First-principles data

| formula | symmetry | case | functional | calculated VBM–CBM gap [eV] |
|---|---|---|---|---|
| Cd4S2SeTe | Cm | - | HSE06@PBE | 1.2 |
| Cs2TlBiBr6 | Fm-3m | -2.4% (001) biaxial strain, out-of-plane dimension fixed | DFT (PBE) | 1.4 |